Crystal	System	Theory	Remark	Result
initially clean rutile TiO2(110) with 2.6 O atoms per nm² each replaced by 2 F atoms	reaction O(surface) + F2(g) → 2 F(surface) + 1/2 O2(g), simulation cell with a 1.15 nm² cross-section parallel to the surface	HSE06//r2SCAN+rVV10	not checked against measurements; sensitive to the slab's thickness	mean reaction energy between zero coverage and this coverage -4.79 eV
Si0.5Ge0.5(100)-(2×1):H (1 H per dimer atom)	reaction Ge-H* + Hf(NMe2)4 → Ge-Hf(NMe2)3* + HNMe2 (Hf(NMe2)4 = tetrakis(dimethylamido)hafnium), 10 Pa gas pressure, 1.22 nm² cell	transition-state theory on optB88-vdW//r2SCAN+rVV10	r2SCAN+rVV10 missed its lab check on sticking probabilities; one random arrangement of the alloy	Arrhenius activation energy of the surface reaction starting from the adsorbed state at 250 °C 0.29 eV; log10(k/s⁻¹) from the adsorbed state at 250 °C 9.8; log10(k_rev/s⁻¹) at 250 °C 10.1; log10 of the reactive uptake coefficient at 250 °C -1.8
amorphous In-Ga-Zn oxide (In:Ga:Zn = 2:2:1)	O atom (bonded to 2 In and 1 Ga; 3.05 Å from the defect) at interstitial H (charge -1; as H on metal; nearest metals In at 1.9 Å, In at 2.0 Å, Ga at 2.6 Å, Ga at 3.1 Å and In at 3.1 Å)	DFT-r2SCAN	not checked against measurements; a learned potential made the glass; usually not the lowest form at this charge; without the cell's charged background, about 0.2 eV higher per unit of positive charge; with the core hole its sign may differ	initial-state O 1s core-level binding energy shift relative to the O average in the defect-free film -0.30 eV; initial-state contribution to the O 1s binding energy shift, referenced to the same atom with no defect present -0.07 eV
CCCCH(O)CHCH ring adsorbed on Mo(321)	-	r2SCAN+rVV10//rev-vdW-DF2	the same calculation in rev-vdW-DF2 missed its lab check	ΔE_form with H2O, CH4 and H2 gases as the energy reference 5.65 eV
Al0.25Ga0.75N(0001)–Al2O3 interface structure	O atom (bonded to 3 Al at 1.78 to 2.00 Å; 6.4 Å from the defect's centre; 5.0 Å into the amorphous Al2O3 from the interface at the Ga face (0001) of Al0.25Ga0.75N) at an O vacancy (charge 0; 3.2 Å into the amorphous Al2O3 from the interface at the N face (000-1) of Al0.25Ga0.75N) in a stack	PBEsol ΔSCF on HSE06 geometries	atoms' shifts narrowly missed their lab check; one small model of the interface; the glass has partly ordered	ΔE_B(O 1s) relative to the same atom in the defect-free system 0.00 eV; initial-state part of the defect-induced O 1s BE shift (same atom, with vs. without the defect) 0.01 eV; final-state component of the O 1s CLS vs. the same atom in the defect-free cell -0.01 eV
amorphous Si2N2O with 1.7 NH2, 3.4 OH and 3.4 NH per nm²	C atom (in C2H4O; bonded to H, O and C, and to N of the surface) of reacted MeCHO (turned into C2H6NO (with NH2 from the slab, on Si)), surface coverage 0.85 nm⁻²	PBEsol ΔSCF on r2SCAN+rVV10 geometries	its lab check passed, but had no case like this; one small patch, and a learned potential made the glass; the surface is metastable, as it has a lower form; other products may be lower	C 1s BE (vs. E_vac of the adsorbate-free surface, one-point calibration to experiment) 292.47 eV
single Au adatom on free-standing monolayer h-BN with one B monovacancy under 2% biaxial tensile strain	-	r2SCAN+rVV10	this method missed its lab check	E_ads at the most favorable site, referenced to the isolated atom, positive for binding 3.99 eV; energy at the top of the pass-through barrier, relative to the atom far from the sheet -3.22 eV; energy change on moving one Au atom from the bulk to its most stable site -0.17 eV; energy relative to bulk Au at the transition state for passing through 0.59 eV; energy of the most strongly bound site measured from the adatom state on the pristine sheet -3.41 eV; energy at the through-sheet saddle point with respect to an adatom on the defect-free sheet -2.64 eV
amorphous InGaZnO4 (a-InGaZnO4)	Zn atom (bonded to 4 O; to 5 O without the defect; 3.46 Å from the defect) at an O vacancy (charge +2; the missing O was bonded to 2 In and 1 Zn; nearest metals In at 2.0 Å, In at 2.1 Å, Zn at 2.8 Å, Zn at 3.5 Å and Ga at 3.6 Å)	LAK on r2SCAN geometries	such values missed their lab check; a learned potential made the glass; includes a lasting rearrangement of the glass	⁶⁷Zn quadrupole coupling constant (C_Q) -26.8 MHz